DFT results

Task: estimate the r2SCAN result for an O atom (bonded to 2 In and 2 Zn; to 2 In and 1 Zn without the defect; 3.38 Å from the defect) at an O vacancy (charge +2; the missing O was bonded to 1 In, 1 Ga and 2 Zn; nearest metals Ga at 2.2 Å, In at 2.4 Å, Zn at 2.7 Å, Zn at 2.9 Å and Ga at 3.3 Å) in a-InGaZnO4 obtained at a quenching rate of 270 K ps⁻¹ (remark: such values missed their lab check; a learned potential made the glass).
Answer: ¹⁷O quadrupolar coupling constant C_Q 3.22 MHz and quadrupolar asymmetry parameter ηQ 0.26